At the r2SCAN on r2SCAN+rVV10 geometries level, a surface Co atom (bonded to 9 Co, and to Cl of the adsorbate; 0.1 Å above the adsorbate-free surface's top heavy atom; one of 4 alike) beside intact adsorbed TaCl5 on clean (0001) surface of cobalt (adsorbed at a surface density of 1.19 × 10¹⁴ per cm²) shows a Bader charge of Co (ground state) of 0.11 e, a Bader charge of Co (with the core hole, counting its charge) of -0.01 e, a local spin moment of Co (ground state) of 1.83 μB and a local spin moment of Co (with the core hole) of 0.49 μB.

At the r²SCAN level, an extra Co atom in organosilicate glass (SiCOH) with one methyl group to three Si (charge state +1, averaged over the lowest-energy site in each cell) (remark: the glass is a bond-switching model) shows a Bader charge of Co of 0.82 e and a net spin moment of 2 μB.

At the r²SCAN level, Co on Au's site in Au [Fm-3m] shows a Bader charge of Co of 0.66 e, a magnetic moment of Co of 2.06 μB and a shortest Co-Au distance of 2.86 Å.